DFT results

When V_Ga at the P core of the Lomer edge dislocation in cubic gallium phosphide (GaP) (space group F-43m, No. 216) (Burgers vector 1/2⟨110⟩, line along ⟨110⟩, glide plane (001), core structure: 5/7 ring, one defect per 15.4 Å of line) is calculated with dielectric-dependent r2SCAN hybrid on r2SCAN geometries (remark: the same calculation in r2SCAN missed its lab check in Si; may be much too strong, as the cell's other dislocations add to the shear; includes the potential of a charged line, which depends on the cell; the crystal between the cell's cores is strongly sheared), the Eb to the dislocation (Eb > 0 attractive), EF at midgap, q_core = -1, q_bulk = -2 is 2.29 eV. We ran harmonic transition-state theory on RPBE//rev-vdW-DF2 on the surface reaction cyclo[C(CH2O)CHCHCHCH](ads) → cyclo[C(CH2)CHCHCHCH](ads) + O(ads) on Rh(100) and found that its log10 of the forward rate constant in s⁻¹ at 200 °C is 4.3, its log10 of the forward rate constant in s⁻¹ at 300 °C is 5.9, its log10 of the forward rate constant in s⁻¹ at 400 °C is 7.1 and its lg(k_rev/s⁻¹) at 300 °C, site-normalised, unit coverages is 1.9. We ran PBEsol ΔSCF on HSE06 geometries on a Ga atom (bonded to 4 O at 1.78 to 2.08 Å; 4.5 Å from the defect's centre; 1.2 Å into the β-Ga2O3 from the interface) at interstitial H (charge +1; 0.3 Å into the β-Ga2O3 from the interface) in a stack of a-SiO2 on (-201)-oriented β-Ga2O3 (remark: atoms' shifts narrowly missed their lab check; one small model of the interface; a lower structure may be missing) and found that its defect-induced shift in the Ga 2p binding energy of the same atom is 0.38 eV, its initial-state Ga 2p binding energy shift relative to the same atom in the defect-free structure is 0.40 eV and its final-state contribution to the Ga 2p core-level shift relative to the same atom without the defect is -0.02 eV. When Mg on Ga's site with added H near the interface of Al2O3 on Al0.25Ga0.75N(0001) (3.5 Å into the Al0.25Ga0.75N from its (0001) gallium-face interface with Al2O3 (interface 1)) is calculated with HSE06 hybrid DFT (remark: one site in one model; its depth differs with its charge; not checked against measurements), the defect passivation energy with a reservoir of H2 molecules and a mid-gap Fermi level in Al0.25Ga0.75N (negative for an exothermic reaction) is -0.33 eV. When an O atom (bonded to 2 Ga and 1 Zn; 3.58 Å from the defect) at an O vacancy (charge 0; the missing O was bonded to 2 Ga and 1 Zn; nearest metals Ga at 1.5 Å, Ga at 1.6 Å, Zn at 3.3 Å, Ga at 3.3 Å and Ga at 3.5 Å) in amorphous Ga-Zn oxide (Ga:Zn = 2:1) is calculated with r2SCAN meta-GGA (remark: not checked against measurements; a learned potential made the glass; with the core hole its sign may differ), the initial-state O 1s binding energy relative to the average for oxygen in the defect-free film is -0.30 eV and the initial-state ΔBE(O 1s) vs. the same atom without the defect is -0.08 eV. We ran B2GP-PLYP-D3(BJ)//ωB97X-D3(BJ) on the gas-phase dissociative ionization e⁻ + SbCl3(SMe2) → SbCl2(SMe2) + Cl⁺ + 2 e⁻ (remark: not checked against measurements) and found that its thermodynamic threshold (T = 0 K) is 16.28 eV. We ran rev-vdW-DF2 on the band of the Si-C stretch of CH2 bonded to C and Si (mixed with the skeletal bend at Si bonded to C, two Cl and O; symmetric Si-O stretch of O bonded to two Si; one mode per cell) at the reacting site after the step O-H* + Si(nPr)Cl3 → O-Si(nPr)Cl2* + HCl on a-SiO2 (4.1 OH/nm²) (cell area 1.5 nm²) (remark: one small patch, and a learned potential made the glass; the product may have lower forms) and found that its average length of the stretching bonds is 1.851 Å. We ran LAK on r2SCAN geometries on an O atom (bonded to 2 In and 1 Zn; 2.28 Å from the defect) at an O vacancy with one H 4.6 Å away (charge +1; as H on metal; the missing O was bonded to 1 In and 3 Zn; the metals nearest to the vacant site are Zn at 1.9 Å, Zn at 2.3 Å, In at 2.6 Å, Zn at 2.9 Å and Ga at 3.2 Å) in amorphous InGaZnO4 (cooled at 270 K/ps) (remark: such values missed their lab check; a learned potential made the glass; includes a lasting rearrangement of the glass) and found that its C_Q (e²qQ/h) of ¹⁷O is 5.20 MHz.